Ba$_{2}$SrTeO$_{6}$ (R-3), Y$_{\mathrm{Ba}}$, 1 in 8 | MACE-MPA-0+D3(BJ) (machine-learned potential) | substitution energy: -0.4 eV
Zr$_{3}$IrRhAuZn$_{3}$ (P3), Cd$_{\mathrm{Zn}}$, 1 in 9 | PET-OMat-S (machine-learned potential) | substitution energy: 0.6 eV